Computed values

one-shot HSE06 on r2SCAN+rVV10 orbitals and geometries run on free-standing (011)-oriented film of polar orthorhombic HfO₂ (Pmn21, 5 cation layers thick), indexed with a = 3.4 Å, b = 5.1 Å, c = 3.8 Å, clean slab biaxially strained by +1.5% (remark: not checked against measurements; includes the effect of the field from its faces' net charge) finished: (E_slab − N·E_bulk)/(2A), with E_bulk at the same strain as the slab = 1.211 J/m^2, total energy referenced to the zero-strain bulk monoclinic phase (space group P21/c) = 486.3 meV per cation
ωB97X-D3(BJ) run on reactant-complex minimum on the gas-phase potential energy surface for the addition MoO₂I₂ + HCHO → Mo(HCOO)(OH)I₂, spin multiplicity 1 finished: d(H–C) for the bond broken by the reaction = 1.11 angstrom, Mayer bond index of the H-C bond that the reaction cleaves = 0.93, separation of the hydrogen and oxygen atoms between which the reaction forms a bond = 2.42 angstrom, Mayer bond order of the new H–O bond made by the reaction = 0.00, separation of the carbon and oxygen atoms between which the reaction forms a bond = 4.99 angstrom, Mayer bond order of the new C–O bond made by the reaction = 0.00
r2SCAN on HSE06 geometries run on quartz (silica) [P3₂21, trigonal], (C_O–Hᵢ) defect complex, charge 0, spin 1/2, about C1 symmetry, nucleus: O with 2 Si at 1.61 Å, 3.3 Å from the atom with the most spin finished: ¹⁷O quadrupolar coupling constant CQ = -5.21 MHz, N↑ − N↓ in the atom's Voronoi cell = 0.010 electrons
r2SCAN meta-GGA run on CoSi2 [Fm-3m], fluorite-type structure, in tension along [100], other stresses relaxed (remark: run without spin, though a magnetic state lies lower at the highest stress; past the first instability in r2SCAN) finished: elastic strain energy per atom under a tensile strain of 30% = 321.4 meV per atom, elastic strain energy per atom under a tensile strain of 32.5% = 373.7 meV per atom, elastic strain energy per atom under a tensile strain of 35% = 429.3 meV per atom, elastic strain energy per atom under a tensile strain of 37.5% = 487.7 meV per atom, elastic strain energy per atom under a tensile strain of 40% = 548.5 meV per atom, elastic strain energy per atom under a tensile strain of 42.5% = 611.2 meV per atom
r2SCAN meta-GGA run on interstitial O₂ molecule in amorphous In-Ga-Zn oxide (In:Ga:Zn = 3:1:2), site beside a cavity, triplet O₂ when q = 0, no metal–O bond at either end (remark: a learned potential made the glass; not checked against measurements, and a related check on crystals missed; one site in one model; includes a lasting rearrangement of the glass; in a larger cell the conduction band may take its electrons) finished: (−1/−2) defect level below the bottom of the conduction band = 0.02 eV
r2SCAN (VASP) run on Ge [P63/mmc], P on Ge's site at the I3 (T2) stacking fault on (0001), charge +1, relative to its site in the bulk (remark: not checked against measurements) finished: site energy at 1.2 Å from the fault center (hexagonal stacking) = 0.004 eV, relative energy of the site with local cubic stacking at a distance of 2.1 Å from the middle of the fault = 0.003 eV, relative energy of the site with local cubic stacking at a distance of 4.5 Å from the middle of the fault = 0.003 eV, site energy at 5.3 Å from the fault center (hexagonal stacking) = 0.010 eV, site energy at 11.1 Å from the fault center (hexagonal stacking) = 0.001 eV
r2SCAN meta-GGA run on O diffusion along the coincidence interface of Cu(111) with Ta-terminated WC-type TaN(0001), matched at 4:3 surface cells, rotated by 30°, TaN strained by -0.6% and -0.6% (remark: this method missed its lab check; an idealized interface) finished: Q = E_f + Em along [-101] (E_f = 0 if no defect must form) = 1.67 eV, Q = E_f + Em along [1-21] (E_f = 0 if no defect must form) = 1.67 eV, change in diffusion activation energy from bulk to boundary (direction of lowest activation energy) = 1.08 eV, activation enthalpy of s·δ·Dgb relative to volume diffusion, lowest-energy direction = -1.72 eV
r2SCAN meta-GGA run on amorphous In-Zn-O with In:Zn = 1:1, O atom (bonded to 2 In and 2 Zn at 1.95 to 2.21 Å), defect-free, melt-quenched sample 1 (remark: such values missed their lab check; a learned potential made the glass) finished: C_Q(¹⁷O) = 1.26 MHz, EFG tensor asymmetry = 0.43
HSE06 ΔSCF on r2SCAN+rVV10 geometries run on hydroxylated wurtzite ZnO(0001), with 5.6 bridging OH per nm², S atom (in C2H5S; bonded to C, and to 2 Zn of the surface) of the adsorbed product of the step OH* + EtSH → SEt* + H2O, coverage 0.92 per nm² (remark: its lab check passed, but had no case like this; the slab has an unscreened polarization field; the slab's own field lowers the top's lines by roughly 0.2 eV against the substrate's; the product may have lower forms) finished: S 2p3/2 XPS binding energy referred to the vacuum level of the surface before adsorption and calibrated to a single measured peak = 165.41 eV
ωB97M-V/SMD//B3LYP-D4 with 12 explicit outer waters run on [Si(H₃SiO₄)(OH)₃](aq), tetrahedral, singlet, ligand bound by 1 O, protonated at O ×3; ligand, in any protonation state: silicate (remark: a structure keeps a stray imaginary mode) finished: total intrinsic atomic orbital (IAO) charge on the outer waters = 0.29 e
r2SCAN+rVV10 run on monoclinic (P21/c) HfO2 with Sc on 6.25% of the cation sites and F on 3.12% of the anion sites, stress-free, one quasi-random Hf30Sc2O62F2 cell finished: theoretical density = 9.802 g/cm3, effective polar optical phonon frequency = 347 1/cm
r2SCAN+rVV10 run on one Mo atom on free-standing pristine monolayer 1T-SnS2, at the transition state for passing through finished: perpendicular distance from the mid-plane of the sheet = 0.46 angstrom, Mo Bader charge = 0.97 e, Hirshfeld magnetic moment of Mo = 0.00 μB, net magnetic moment (spin) = 0 μB, d_min(Mo–S) = 2.12 angstrom, d_min(Mo–Sn) = 2.61 angstrom